DFT results

crystal  space group  method  average on-site force constant of Cs [N/m]  average on-site force constant of Cd [N/m]  average on-site force constant of Br [N/m]
Cs₃CdBr₅  I4/mcm, #140  r2SCAN+rVV10  26  110  44